HfPtSi (Pnma, no. 62), As at the Si position, substituted fraction x = 1/8 by PBEsol => calculated gap between filled and empty levels 0.000 eV
Al5P3AsSb (R3m, no. 160), O at the P position (site 2 of 3), substituted fraction x = 1/12 by r2SCAN => calculated gap between filled and empty levels 0.000 eV
W3MoSe3Te5 (P3m1), V substituting for W (next to 6 Se), 1 in 9 by r2SCAN+rVV10 => calculated gap between filled and empty levels 0.000 eV
Mg2SiO4 (I-42d), N substituting for O, 1 in 24 by r2SCAN => calculated gap between filled and empty levels 2.077 eV
TiRhCuSn (F-43m, no. 216), neutral Ti on the Cu site, supercell size: 32 atoms by HSE06 (remark: doubtful: the moment doesn't fit the electron count, so bands are partly filled on this k-mesh) => calculated gap between filled and empty levels 0.000 eV, net spin moment of the cell 2.5 μB, largest spin moment on one atom 1.299 μB
Ga3Al3As4Sb2 (P3m1, no. 156), Si at the Al position (site 3 of 3), substituted fraction x = 1/12 by r2SCAN+rVV10 => calculated gap between filled and empty levels 0.000 eV
Sr2H3B5O11 (C2, no. 5), neutral B interstitial, supercell size: 42 atoms by DSH => calculated gap between filled and empty levels 4.747 eV, net spin moment of the cell 1 μB, largest spin moment on one atom 0.313 μB
In5P2As3 (Cm, no. 8), neutral In vacancy (site 5 of 5), supercell size: 30 atoms by revTPSS (remark: doubtful: the moment doesn't fit the electron count, so bands are partly filled on this k-mesh) => calculated gap between filled and empty levels 0.000 eV
Hg4SSe2Te (P1), neutral Hg vacancy (next to 1 S, 1 Se and 2 Te), 32-atom cell by HSE06 => calculated gap between filled and empty levels 0.000 eV
In4Ga4As3Sb5 (Pmm2, no. 25), Se at the As position (site 3 of 3), substituted fraction x = 1/6 by HSE06 => calculated gap between filled and empty levels 0.000 eV
Cd3HgSe2Te2 (Amm2, no. 38), Sb at the Te position, substituted fraction x = 1/8 by vdW-DF2 => calculated gap between filled and empty levels 0.000 eV
chalcopyrite MgSiAs2, Sn at the As position, 5% Sn substitution by WC => calculated gap between filled and empty levels 0.071 eV
TiSn2Pt2Se10 (P3m1, no. 156) by HSE06 => calculated gap between filled and empty levels 0.040 eV
Ca2AlBiO6 (P21/c, no. 14) by HSE06 => calculated gap between filled and empty levels 3.225 eV
BaInSb (Pnma, no. 62), Bi at the Sb position, substituted fraction x = 1/8 by r2SCAN+D3(BJ)-ATM+SOC => calculated gap between filled and empty levels 0.000 eV
W2S2SeTe (P3m1, no. 156), Bi at the Te position (site 2 of 2), substituted fraction x = 1/6 by vdW-DF3-opt2 => calculated gap between filled and empty levels 0.000 eV
In3AlAs2Sb2 (P3m1, no. 156) by LDA => calculated gap between filled and empty levels 0.000 eV
Pb5SSe3Te (Cm, no. 8), neutral Pb on the Se site (site 3 of 3), supercell size: 30 atoms by rev-vdW-DF2+SOC => calculated gap between filled and empty levels 0.000 eV
InSiTe3 (P-31m, no. 162), Sn at the In position, substituted fraction x = 1/6 by HSE06+D3(BJ) => calculated gap between filled and empty levels 0.000 eV
PNO (Cc, no. 9), F at the O position, substituted fraction x = 1/12 by GW (G₀W₀@r2SCAN) => calculated gap between filled and empty levels 3.833 eV
rock-salt SnSe by mBJ => calculated gap between filled and empty levels 0.172 eV
InSn11Ge12Si8 (Cm, no. 8) by r2SCAN+D3(BJ) => calculated gap between filled and empty levels 0.000 eV
BeAg2SiTe4 (I-4, no. 82), Fe at the Si position, substituted fraction x = 1/4 by PBEsol => calculated gap between filled and empty levels 0.000 eV
CdSiP2 (I-42d, no. 122), Mn at the Si position, substituted fraction x = 1/10 by PBEsol => calculated gap between filled and empty levels 0.000 eV